crystal, space group, system, theory, work function Φ [eV]
CuPdY, "Pmma, no. 51", (1 1 0) facet, DFT-r2SCAN, 3.45
RbGa7, R-3m, (01-15) surface, DFT-r2SCAN, 3.77
InNb2, "I4/mmm, no. 139", (1 1 0) facet, DFT-r2SCAN, 4.45
europium(II) molybdate, "I41/a, no. 88", (1 1 2) facet, r2SCAN+U+rVV10, 4.09